Within HSE06 on r²SCAN geometries, an O atom (bonded to 4 Zn; 2.41 Å from the defect) at interstitial H (charge +1; as a hydroxyl; nearest metals Zn at 2.4 Å, Zn at 2.4 Å, Zn at 2.6 Å, Zn at 2.6 Å and In at 2.6 Å) in non-crystalline In-Zn oxide of metal composition In:Zn = 1:3 (remark: such values missed their lab check; a learned potential made the glass) is found to have a ¹⁷O C_Q of -1.92 MHz.
An O atom (bonded to 2 Ga and 1 Zn; 3.76 Å from the defect) at interstitial H (charge +1; as a hydroxyl; nearest metals Ga at 2.4 Å, Ga at 2.5 Å, Ga at 2.7 Å, Ga at 3.1 Å and Ga at 3.4 Å) in non-crystalline Ga-Zn oxide of metal composition Ga:Zn = 5:1 was studied in r²SCAN (remark: such values missed their lab check; a learned potential made the glass; includes a lasting rearrangement of the glass), where its ¹⁷O C_Q equals 5.39 MHz and its asymmetry parameter of the nuclear quadrupole interaction equals 0.53.
An O atom (bonded to 3 In; 1.84 Å from the defect) at an O vacancy holding two H (charge +2; as one H on metal and a hydroxyl; the missing O was bonded to 4 In; nearest metals In at 2.1 Å, In at 2.3 Å, In at 2.3 Å, In at 2.7 Å and Zn at 3.7 Å) in non-crystalline In-Zn oxide of metal composition In:Zn = 2:1 was studied in LAK on r²SCAN geometries (remark: such values missed their lab check; a learned potential made the glass), where its ¹⁷O C_Q equals 4.35 MHz.
Within LAK on r²SCAN geometries, an O atom (bonded to 2 Ga and 1 Zn; 3.01 Å from the defect) at interstitial H (charge -1; as H on metal; nearest metals Zn at 1.6 Å, Ga at 1.7 Å, Ga at 3.1 Å, Zn at 3.2 Å and Zn at 3.4 Å) in amorphous Ga-Zn oxide (Ga:Zn = 1:5) (remark: such values missed their lab check; a learned potential made the glass; usually not the lowest form at this charge) is found to have a ¹⁷O C_Q of 5.41 MHz.
An O atom (bonded to 1 In and 2 Ga; 2.98 Å from the defect) at an O vacancy with one H 3.9 Å away (charge -1; as H on metal; the missing O was bonded to 1 Ga and 3 Zn; the metals nearest to the vacant site are Ga at 1.6 Å, Zn at 1.6 Å, Ga at 2.0 Å, Ga at 3.2 Å and Ga at 3.3 Å) in amorphous In-Ga-Zn oxide (In:Ga:Zn = 1:3:2) was studied in HSE06 on r²SCAN geometries (remark: such values missed their lab check; a learned potential made the glass; it may ionize in a larger cell; metals trap two of the electrons, and in HSE06 such forms are almost never as stable as charge +1), where its ¹⁷O C_Q equals 5.28 MHz.
An O atom (neighbours Ga at 1.87 Å (which has 5 O), In at 2.04 Å (4 O), In at 2.07 Å (6 O); 2.73 Å from the defect) at interstitial H (charge -1; as H on metal; nearest metals Ga at 1.6 Å, In at 2.0 Å, In at 3.3 Å, Ga at 3.4 Å and Ga at 3.5 Å) in non-crystalline In-Ga oxide of metal composition In:Ga = 1:5 was studied in HSE06 on r²SCAN geometries (remark: such values missed their lab check; a learned potential made the glass; usually not the lowest form at this charge), where its ¹⁷O C_Q equals 6.42 MHz and its asymmetry parameter of the nuclear quadrupole interaction equals 0.28.
An O atom (bonded to 3 In; 3.56 Å from the defect) at an O vacancy with one H 2.1 Å away (charge -1; as H on metal; the missing O was bonded to 2 Ga and 1 Zn; the metals nearest to the vacant site are Ga at 1.6 Å, Zn at 1.9 Å, Ga at 1.9 Å, Ga at 2.7 Å and Zn at 3.4 Å) in amorphous oxide with a metal composition of In:Ga:Zn = 2:1:1 was studied in r²SCAN (remark: such values missed their lab check; a learned potential made the glass; it may ionize in a larger cell; metals trap two of the electrons, and in HSE06 such forms are almost never as stable as charge +1), where its ¹⁷O C_Q equals 3.79 MHz and its asymmetry parameter of the nuclear quadrupole interaction equals 0.06.
An O atom (bonded to 2 Ga and 2 Zn; to 2 Ga and 1 Zn without the defect; 3.38 Å from the defect) at an O vacancy (charge +2; the missing O was bonded to 1 Ga and 2 Zn; nearest metals Zn at 1.9 Å, Ga at 2.4 Å, Zn at 2.4 Å, Ga at 2.7 Å and Zn at 2.8 Å) in non-crystalline Ga-Zn oxide of metal composition Ga:Zn = 1:1 was studied in r²SCAN (remark: such values missed their lab check; a learned potential made the glass), where its ¹⁷O C_Q equals -1.41 MHz and its asymmetry parameter of the nuclear quadrupole interaction equals 0.29.
An O atom (bonded to 1 In, 1 Ga and 1 Zn at 1.86 to 2.08 Å) in amorphous oxide with a metal composition of In:Ga:Zn = 2:1:3 (defect-free, quenched sample 5) was studied in r²SCAN (remark: such values missed their lab check; a learned potential made the glass), where its ¹⁷O C_Q equals 5.14 MHz and its asymmetry parameter of the nuclear quadrupole interaction equals 0.22.
An O atom (bonded to 3 In and 1 Ga; 3.55 Å from the defect) at an O vacancy (charge 0; the missing O was bonded to 3 In and 1 Ga; nearest metals Ga at 1.6 Å, In at 2.0 Å, In at 2.3 Å, In at 2.7 Å and Ga at 3.4 Å) in non-crystalline In-Ga oxide of metal composition In:Ga = 3:1 was studied in r²SCAN (remark: such values missed their lab check; a learned potential made the glass; it may ionize in a larger cell), where its ¹⁷O C_Q equals -3.19 MHz and its asymmetry parameter of the nuclear quadrupole interaction equals 0.63.
An O atom (bonded to 3 In; to 4 In without the defect; 3.79 Å from the defect) at an O vacancy holding two H (charge 0; as two H on metals; the missing O was bonded to 3 In; nearest metals In at 2.0 Å, In at 2.1 Å, In at 2.2 Å, In at 3.3 Å and Zn at 3.3 Å) in amorphous In-Zn oxide (In:Zn = 5:1) was studied in r²SCAN (remark: such values missed their lab check; a learned potential made the glass), where its ¹⁷O C_Q equals 4.36 MHz and its asymmetry parameter of the nuclear quadrupole interaction equals 0.64.
An O atom (bonded to 4 In; 3.47 Å from the defect) at interstitial H (charge -1; as a hydroxyl; nearest metals In at 2.6 Å, In at 2.8 Å, In at 2.8 Å, In at 2.8 Å and Ga at 2.8 Å) in non-crystalline In-Ga oxide of metal composition In:Ga = 2:1 was studied in LAK on r²SCAN geometries (remark: such values missed their lab check; a learned potential made the glass; metals trap two of the electrons, and in HSE06 such forms are almost never as stable as charge +1; includes a lasting rearrangement of the glass), where its ¹⁷O C_Q equals 3.51 MHz.
An O atom (neighbours Ga at 1.87 Å (which has 4 O), Ga at 1.91 Å (4 O), Ga at 1.92 Å (3 O); 3.22 Å from the defect) at an O vacancy (charge 0; the missing O was bonded to 3 Ga; nearest metals Ga at 1.4 Å, Ga at 1.7 Å, Ga at 2.5 Å, Ga at 3.3 Å and Ga at 3.4 Å) in amorphous Ga2O3 was studied in r²SCAN (remark: such values missed their lab check; a learned potential made the glass), where its ¹⁷O C_Q equals 4.64 MHz and its asymmetry parameter of the nuclear quadrupole interaction equals 0.77.
Within LAK on r²SCAN geometries, an O atom (bonded to 1 In, 1 Ga and 1 Zn; 2.76 Å from the defect) at an O vacancy holding two H (charge 0; as two H on metals; the missing O was bonded to 1 In, 1 Ga and 2 Zn; nearest metals Ga at 1.6 Å, Zn at 1.9 Å, In at 2.5 Å, Zn at 2.7 Å and Zn at 3.4 Å) in amorphous oxide with a metal composition of In:Ga:Zn = 4:2:3 (remark: such values missed their lab check; a learned potential made the glass) is found to have a ¹⁷O C_Q of 5.69 MHz.
An O atom (bonded to 1 In and 2 Ga; 2.40 Å from the defect) at an O vacancy with one H 4.3 Å away (charge +1; as H on metal; the missing O was bonded to 1 In and 2 Ga; the metals nearest to the vacant site are Ga at 1.9 Å, In at 2.0 Å, Ga at 2.3 Å, In at 2.9 Å and Ga at 3.5 Å) in non-crystalline In-Ga oxide of metal composition In:Ga = 1:2 was studied in r²SCAN (remark: such values missed their lab check; a learned potential made the glass), where its ¹⁷O C_Q equals 4.71 MHz and its asymmetry parameter of the nuclear quadrupole interaction equals 0.55.
An O atom (bonded to 1 In and 2 Ga; 3.64 Å from the defect) at interstitial H (charge -1; as a hydroxyl; nearest metals Ga at 2.4 Å, Ga at 2.4 Å, In at 3.0 Å, In at 3.0 Å and Zn at 3.3 Å) in amorphous oxide with a metal composition of In:Ga:Zn = 3:1:1 was studied in r²SCAN (remark: such values missed their lab check; a learned potential made the glass; metals trap two of the electrons, and in HSE06 such forms are almost never as stable as charge +1; includes a lasting rearrangement of the glass), where its ¹⁷O C_Q equals 5.74 MHz and its asymmetry parameter of the nuclear quadrupole interaction equals 0.60.